Calculated properties

r2SCAN+rVV10 gives a surface Ru atom (bonded to 9 Ru, and to Cl of the adsorbate; 1.2 Å below the adsorbate-free surface's top heavy atom; one of 2 alike) beside reacted SiMe3Cl (split into C3H9Si (on O) and Cl (on Ru)) on Ru(0001)-(2×2) with 0.25 ML of O in hcp sites (coverage 0.99 per nm²) (remark: other products may be lower) a shortest bond length Ru-Ru of 2.56 Å, a longest bond length Ru-Ru of 2.75 Å and a bond length Ru-Cl (to the adsorbate) of 2.45 Å.